DFT results

| formula | space group | system | method | remark | result |
|---|---|---|---|---|---|
| CuPt-ordered GaAlAs2 | - | Se-on-As substitution (next to 1 Al and 3 Ga), sublattice concentration 1/14 | PBE+D3(BJ) | doubtful: it includes the strain energy of another functional's geometry | substitutional energy 0.42 eV |
| N1 Ti1 W1(11-20) surface | P3m1 | 7.5 Å thin film | revPBE | - | average DOS within approximately ±0.2 eV of the Fermi level 0.658 states/eV per atom |